{"formula": "CaIrGa3", "sg": "I4mm", "xc": "PET-MAD-S 1.6 (machine-learned potential)", "volume per atom [Å^3/atom]": 19}
{"formula": "Cu₅Ge", "sg": "C2/m, monoclinic", "xc": "PBEsol", "volume per atom [Å^3/atom]": 12}
{"formula": "ordered Hf₀.₅Zr₀.₅Ir₂", "sg": "F-43m, cubic", "xc": "HSE12s", "volume per atom [Å^3/atom]": 16}
{"formula": "AgLaO₂", "sg": "R-3m, rhombohedral", "xc": "r2SCAN", "volume per atom [Å^3/atom]": 19}
{"formula": "Rb₂Ga₂As₂O", "sg": "C2/m, monoclinic", "xc": "optB88-vdW", "volume per atom [Å^3/atom]": 25}
{"formula": "ZnGeSe", "sg": "P3m1, trigonal", "xc": "r2SCAN", "volume per atom [Å^3/atom]": 20}
{"formula": "Ti₄InGeC₂", "sg": "P-6m2, hexagonal", "xc": "SevenNet-0 (machine-learned potential)", "volume per atom [Å^3/atom]": 14}
{"formula": "Pt5NiCu4", "sg": "P4/mmm", "xc": "EAM (force field)", "volume per atom [Å^3/atom]": 13}
{"formula": "Mn₄Pd₈MgInBi₂", "sg": "C2/m, monoclinic", "xc": "PBEsol", "volume per atom [Å^3/atom]": 16}
{"formula": "La₂Bi₂O₄TeSe", "sg": "Pm, monoclinic", "xc": "HSE06", "volume per atom [Å^3/atom]": 22}
{"formula": "CsMo₃S₃", "sg": "P6₃/m, hexagonal", "xc": "PET-MAD-S 1.6 (machine-learned potential)", "volume per atom [Å^3/atom]": 24}
{"formula": "Mg₂Zr₂PdAuIn₂", "sg": "P-4m2, tetragonal", "xc": "PET-OMat-S (machine-learned potential)", "volume per atom [Å^3/atom]": 20}